HSE03 run on rock salt silver chloride (001) surface, 13.6 Å thick film finished: valence band maximum below the vacuum level = 6.1 eV [observed: AgCl (Fm-3m): ionisation energy = 7.55 eV (UPS)]
GGA-PBE run on LiBiO3 (R-3c), (11-20) surface, 10.9 Å film finished: valence band maximum below the vacuum level = 7.3 eV
GGA-PBE run on NaCl-type lithium iodide (110) surface, 6.4 Å thick film finished: valence band maximum below the vacuum level = 5.5 eV [observed: LiI (Fm-3m): ionisation energy = 7.3 eV (photoemission threshold)]
r²SCAN run on Ga₂AsP (010) surface (Cm, #8), 11.7 Å thick film finished: valence band maximum below the vacuum level = 5.4 eV